compound, symmetry, functional, remark, result
Li2WO4, Fd-3m, DFT-PBEsol, -, frequency of the lowest Γ-point optical mode (negative values denote imaginary frequencies) 95.20 1/cm
K2Zn3N2Te, P6/mmm, MACE-MPA-0 (machine-learned potential), without LO-TO splitting, ω_max(Γ) 723 1/cm